First-principles data

isolated system of one neutral phosphorus atom and one neutral indium atom, for the lowest-energy unrestricted determinant found
functional: scalar-relativistic LDA
remark: unlike r2SCAN's
net number of unpaired electrons at 2 Å: 0.00

isolated system of one neutral titanium atom and one neutral strontium atom, for the lowest-energy unrestricted determinant found
functional: scalar-relativistic r²SCAN
net number of unpaired electrons at 0.6 Å: 2
net number of unpaired electrons at 0.7 Å: 0.00
net number of unpaired electrons at 0.8 Å: 0.00
net number of unpaired electrons at 0.9 Å: 2
net number of unpaired electrons at 1 Å: 4
net number of unpaired electrons at 1.1 Å: 4